Calculated properties

We ran r2SCAN on SrLa12Sn2TcO24 (space group R-3) (remark: the magnetic order is undecided) and found that its magnetization M is 0.12 μB/atom.
We ran r2SCAN on Zr$_4$Pb$_3$CN (space group P6$_3$mc) and found that its magnetization M is 0.00 μB/atom.
We ran r2SCAN on nickel diantimonide (NiSb$_2$) (space group Pnnm) and found that its magnetization M is 0.00 μB/atom.
When Nb$_{13}$VAlB$_{30}$ (space group P-6m2) is calculated with r2SCAN, the magnetization M is 0.00 μB/atom.
When CuGe2SiSbTe (space group P3m1) is calculated with r2SCAN+rVV10, the magnetization M is 0.00 μB/atom.
We ran PBEsol on U$_3$Ni$_3$Sb$_4$ (space group I-43d) and found that its magnetization M is 0.60 μB/atom.
When zinc silicate-III (space group Pnma) is calculated with r2SCAN, the magnetization M is 0.00 μB/atom.
When ScAl$_3$N$_4$ (space group Pmn2$_1$) is calculated with r2SCAN, the magnetization M is 0.00 μB/atom.
When Nb$_9$C$_6$Sb$_2$ (space group P-31m) is calculated with r2SCAN, the magnetization M is 0.00 μB/atom.
We ran r2SCAN on Mn$_5$As$_3$ (space group Imm2) (remark: the magnetic order is undecided) and found that its magnetization M is 0.56 μB/atom.
When Ba2Ti3O8 (space group C2/m) is calculated with r2SCAN, the magnetization M is 0.00 μB/atom.
When TlBi$_7$Ga$_{16}$O$_{36}$ (space group Pm) is calculated with r2SCANh, the magnetization M is 0.00 μB/atom.
We ran HSEsol on Cs17Pr18CuS36 (space group P3m1) (remark: 4f moments left out) and found that its magnetization M is 0.00 μB/atom.
When Mo$_3$Ni$_{20}$B$_6$ (space group Fm-3m) is calculated with PBEsol, the magnetization M is 0.00 μB/atom.
When Ag$_8$AuSc$_7$(SeO$_4$)$_{16}$ (space group C2/m) is calculated with r2SCAN, the magnetization M is 0.00 μB/atom.
We ran LDA on Sc$_2$TaNb$_{20}$S$_{40}$ (space group P-1) and found that its magnetization M is 0.00 μB/atom.
We ran r2SCAN on HfIrGe (space group Pnma) and found that its magnetization M is 0.00 μB/atom.
When AuTa$_{14}$C$_7$S$_{14}$ (space group R-3) is calculated with r2SCAN, the magnetization M is 0.00 μB/atom.
When Cu$_6$NbO$_8$ (space group I422) is calculated with r2SCAN, the magnetization M is 0.00 μB/atom.
We ran r2SCAN on Ca$_3$Ga$_2$ (space group P4$_2$/mnm) (remark: the magnetic order is undecided) and found that its magnetization M is 0.13 μB/atom.
We ran r2SCAN on Th$_3$SiC (space group Cmcm) and found that its magnetization M is 0.00 μB/atom.
When LiMgZn$_2$GaO$_5$ (space group P2$_1$) is calculated with r2SCAN, the magnetization M is 0.00 μB/atom.
We ran r2SCAN on lizardite-1T (Mg$_3$Si$_2$O$_5$(OH)$_4$) and found that its magnetization M is 0.00 μB/atom.
We ran r2SCAN+rVV10 on RbTlBi$_2$Se$_4$ (space group R-3m) and found that its magnetization M is 0.00 μB/atom.
We ran r2SCAN on Ni$_3$GaTe$_2$ (space group P6$_3$/mmc) and found that its magnetization M is 0.02 μB/atom.
We ran r2SCAN on TiTa4C5 (space group R-3m) and found that its magnetization M is 0.00 μB/atom.
We ran r2SCAN on LiBaSr$_2$CuSc$_2$O$_5$Te$_2$ (space group I-4m2) and found that its magnetization M is 0.00 μB/atom.
When HfZr$_3$C$_4$ (space group Cmmm) is calculated with r2SCAN, the magnetization M is 0.00 μB/atom.
We ran r2SCAN+rVV10 on SnGe$_2$Si$_2$ (space group C2/m) and found that its magnetization M is 0.00 μB/atom.
When LaCeScPN$_5$ (space group Fmmm) is calculated with r2SCAN, the magnetization M is 0.00 μB/atom.
When Cs$_2$BaCaH$_6$ (space group Fm-3m) is calculated with r2SCAN, the magnetization M is 0.00 μB/atom.
We ran r2SCAN on Mn6C3Sb2 (space group P42/m) and found that its magnetization M is 1.42 μB/atom.